Computed values

α-AlF3(01-12) at its fivefold-coordinated site, reaction Al(dmae)3* → Al vacancy + Al(dmae)3(g) (dmae = 2-dimethylaminoethoxide) at a top Al atom (originally bonded to 5 F), 1.92 nm² cell / ωB97M-V//r²SCAN+rVV10 (remark: not checked against measurements; a state may be metastable; crowded by its periodic images) / desorption energy of the etch product 6.70 eV
LaCl3 surface with (10-10) orientation, reaction La(SCH3)* + 2 Cl* → La vacancy + LaCl2(SCH3)(g) at a top La atom (originally bonded to 8 Cl), 1.96 nm² cell / rev-vdW-DF2//r²SCAN+rVV10 (remark: not checked against measurements) / desorption energy of the etch product 4.96 eV
ZnF2(110), reaction Zn(CH3COO)* + F* → Zn vacancy + ZnF(CH3COO)(g) at a top Zn atom (originally bonded to 5 F), 1.65 nm² cell / ωB97M-V//r²SCAN+rVV10 (remark: not checked against measurements) / desorption energy of the etch product 4.36 eV
α-Al2O3(0001) slab with a fluorinated surface holding 10.2 F per nm², reaction Al(OCH3)* + 2 F* → Al vacancy + AlF2(OCH3)(g) at a top Al atom (originally bonded to 3 F and 3 O), in a rebuilt form of the surface, 1.37 nm² cell / ωB97M-V//r²SCAN+rVV10 (remark: not checked against measurements; the surface has many rebuilt forms, and lower ones may exist) / desorption energy of the etch product 5.70 eV
HfF4(-111), reaction Hf(OCH3)4* → Hf vacancy + Hf(OCH3)4(g) at a top Hf atom (originally bonded to 6 F), 1.78 nm² cell / ωB97M-V//r²SCAN+rVV10 (remark: not checked against measurements; a state may be metastable) / desorption energy of the etch product 3.78 eV
ScF3 (100) facet at its site of sixfold coordination, reaction Sc(OCH3)3* → Sc vacancy + Sc(OCH3)3(g) at a top Sc atom (originally bonded to 6 F), 1.62 nm² cell / HSE06-D3(BJ)//r²SCAN+rVV10 (remark: not checked against measurements; includes a rearrangement of the surface; the vacancy's form may be peculiar to r2SCAN+rVV10) / desorption energy of the etch product 5.20 eV
fluorinated (-111) surface of monoclinic HfO2 with 18.3 F atoms per nm², reaction Hf(HCOO)3* + F* → Hf vacancy + HfF(HCOO)3(g) at a top Hf atom (originally bonded to 6 F; already out on the surface, 6.3 Å from its lattice site), in a rebuilt form of the surface, 1.31 nm² cell / rev-vdW-DF2//r²SCAN+rVV10 (remark: not checked against measurements; includes a rearrangement of the surface; the surface has many rebuilt forms, and lower ones may exist; the surface is metastable, as it has a lower form) / desorption energy of the etch product 2.86 eV